Computed values

An In atom (neighbours O at 2.03, 2.13, 2.17 and 2.22 Å; H at 1.78 Å; nearest metal Zn at 3.02 Å; 1.78 Å from the defect) at an O vacancy holding two H (charge +2; as one H on metal and a hydroxyl; the missing O was bonded to 3 In; nearest metals In at 2.0 Å, In at 2.1 Å, In at 2.3 Å, Zn at 3.1 Å and In at 3.2 Å) in InGaZnO4 in the amorphous state was studied in LAK ΔSCF on r2SCAN geometries (remark: not checked against measurements; a learned potential made the glass; without the cell's charged background, about 0.2 eV higher per unit of positive charge), where its indium 3d core-level binding energy minus its mean value in the film without defects equals 0.00 eV.
Within HSE06 ΔSCF on r2SCAN geometries, an In atom (neighbours O at 2.11, 2.13, 2.13, 2.20 and 2.27 Å; nearest metal In at 3.19 Å; 2.39 Å from the defect) at an O vacancy (charge +2; the missing O was bonded to 4 In; nearest metals In at 2.2 Å, In at 2.4 Å, In at 2.4 Å, In at 2.7 Å and In at 4.0 Å) in In2O3 in the amorphous state (remark: not checked against measurements; a learned potential made the glass; without the cell's charged background, about 0.2 eV higher per unit of positive charge) is found to have an indium 3d core-level binding energy minus its mean value in the film without defects of 0.26 eV.
An In atom (with a share of the trapped electrons; neighbours O at 2.08, 2.17, 2.19 and 2.20 Å; nearest metal In at 2.92 Å; 2.45 Å from the defect) at an O vacancy holding one H (charge -1; as H on metal; the missing O was bonded to 4 In; nearest metals In at 2.2 Å, In at 2.4 Å, In at 2.5 Å, In at 2.6 Å and In at 2.6 Å) in amorphous multicomponent oxide with In, Ga and Zn cations in a mole ratio of 10:1:1 was studied in LAK ΔSCF on r2SCAN geometries (remark: not checked against measurements; a learned potential made the glass; it may ionize in a larger cell; metals trap two of the electrons, and in HSE06 such forms are almost never as stable as charge +1; without the cell's charged background, about 0.2 eV higher per unit of positive charge), where its indium 3d core-level binding energy minus its mean value in the film without defects equals -0.33 eV.
An In atom (with a share of the trapped electrons; neighbours O at 2.11, 2.11, 2.35 and 2.43 Å; nearest metal Ga at 2.74 Å; 2.82 Å from the defect) at interstitial H (charge -1; as a hydroxyl; nearest metals In at 2.5 Å, In at 2.7 Å, Zn at 2.7 Å, In at 2.8 Å and Ga at 3.0 Å) in amorphous multicomponent oxide with In, Ga and Zn cations in a mole ratio of 2:1:1 was studied in LAK ΔSCF on r2SCAN geometries (remark: not checked against measurements; a learned potential made the glass; metals trap two of the electrons, and in HSE06 such forms are almost never as stable as charge +1; includes a lasting rearrangement of the glass; without the cell's charged background, about 0.2 eV higher per unit of positive charge), where its indium 3d core-level binding energy minus its mean value in the film without defects equals 0.05 eV.